DFT results

YSeF in P63/mmc, No. 194, (10-10) surface, film thickness 3.5 Å by vdW-DF-cx -> ionisation energy 5.51 eV
Pt3SSe3Te2 in Cm, No. 8, (0 1 0) surface, film thickness 5.8 Å by PET-OMAD-S (machine-learned potential) (remark: doubtful: the cell's symmetry or starting geometry may have kept it from a lower structure) -> specific surface energy 0.88 J m⁻²